Computed values

formula & case & functional & remark & result \\
\hline
aqueous reaction of HF with Si(NH₂)₂(OH)–NHSiH₃ (a molecular model of silicon nitride) to cleave the Si–N linkage & etchant at 1 mol/L, no additional explicit waters, associative path & LC-ωPBE-D3(BJ)/SMD//B3LYP-D4 & this method missed its lab check; probably overstates the barrier, as another protonated group would leave first; ωB97M-V's Si-N barriers are far below those from measured etch rates & Gibbs free energy barrier at 25 °C (largest rise from the reactants or any preceding minimum) 113.9 kJ/mol; log10 of the per-bond transition state theory rate in s⁻¹ at 25 °C in 1 M etchant -7.2 \\
α-Al₂O₃(0001) carrying 5.1 terminal OH/nm² and 5.1 bridging OH/nm² & reaction O-H* + ZrCp(NMe2)3 → O-Zr(C5H5)(NMe2)2* + HNMe2 (first ligand exchange), 1.37 nm² surface cell & RPBE//r²SCAN+rVV10 & not checked against measurements; other bonds change too & net reaction energy including product desorption, from separated reactants to separated products -0.17 eV; energy change from separated reactants to products still adsorbed on the surface 0.26 eV; product desorption energy -0.43 eV \\
amorphous phase of InGaZnO₄ (270 K/ps quench) & O atom (bonded to 3 In and 1 Ga; 3.49 Å from the defect) at an O vacancy with one H 3.0 Å away (charge -1; as H on metal; the missing O was bonded to 1 In, 1 Ga and 1 Zn; the metals nearest to the vacant site are Zn at 1.6 Å, In at 2.0 Å, Ga at 2.5 Å, Zn at 3.1 Å and Zn at 3.5 Å) & LAK on r²SCAN geometries & such values missed their lab check; a learned potential made the glass; it may ionize in a larger cell; metals trap two of the electrons, and in HSE06 such forms are almost never as stable as charge +1; includes a lasting rearrangement of the glass & ¹⁷O quadrupole coupling constant (C_Q) 3.12 MHz \\
HCOO on EtCp-precovered Rh(111) (1.9 EtCp/nm²) & surface cell area 1.57 nm² & RPBE//rev-vdW-DF2 & the same calculation in rev-vdW-DF2 missed its lab check on clean surfaces & energy of formation from H₂O(g), CH₄(g) and H₂(g) 1.97 eV \\
w-AlN & Zn-Zn pair (ZnAl–ZnAl), energetically preferred configuration in each charge state & HSE & the spin is unsure; its two charges lie on unlike sites or axes; not checked against measurements & donor level (0/+) above Ev 0.29 eV; rate of change with pressure of ET − EV for the (+1/0) level 2 meV/GPa; pressure derivative of the (+1/0) level depth below the conduction-band minimum 42 meV/GPa \\
atomic O on the Si/Ti-terminated C54-TiSi2(131) surface & axes a < b < c, 1.4 O atoms/nm², most stable site & rev-vdW-DF2 & - & lowest of the three O normal-mode frequencies in a rigid host 311 cm-1; ν_mid(O) (middle of 3 modes, fixed host) 384 cm-1; highest of the three vibrational frequencies of O (host atoms fixed) 566 cm-1 \\
Al(CH₃)₂F adsorbed on the Pt (111) facet & - & rev-vdW-DF2 & this method missed its lab check; a bond is so stretched that an adsorbate may be little more than its pieces & ΔE_ads (negative for stable adsorption) -2.37 eV; ΔE_form (ref. Al(s), CH₄(g), HF(g), H₂(g)) -2.46 eV \\
wurtzite GaN & Sc-N pair (Sc_Ga–Nᵢ), energetically preferred configuration in each charge state & DD-r²SCAN & not checked against measurements & lowest eigenvalue of the elastic dipole tensor in charge state 0 (positive for lattice expansion) 14.4 eV; intermediate eigenvalue of the elastic dipole tensor in charge state 0 (positive for lattice expansion) 18.3 eV; maximum eigenvalue of the elastic dipole tensor Pij for q = 0 (positive = expansive) 28.9 eV \\